Computed values

r2SCAN+rVV10 predicts that a Ta adatom on Au(111) has a distance to the nearest Au atom (at the easiest hop's saddle) of 2.48 Å, a height above the clean surface's outermost atom (at the easiest hop's saddle) of 1.59 Å, a Bader charge (at the easiest hop's saddle) of 1.31 e and a magnitude of its Hirshfeld spin moment (at the easiest hop's saddle) of 1.04 μB.
LAK on r2SCAN geometries gives a Zn atom (bonded to 3 O and 1 H; to 4 O without the defect; 1.94 Å from the defect) at an O vacancy holding two H (charge +2; as one H on metal and a hydroxyl; the missing O was bonded to 1 In and 3 Zn; nearest metals In at 1.9 Å, Zn at 2.2 Å, Zn at 2.2 Å, Zn at 2.3 Å and In at 3.3 Å) in a-InZnO (In:Zn = 1:3) (remark: such values missed their lab check; a learned potential made the glass) a quadrupole coupling C_Q of ⁶⁷Zn of 34.5 MHz.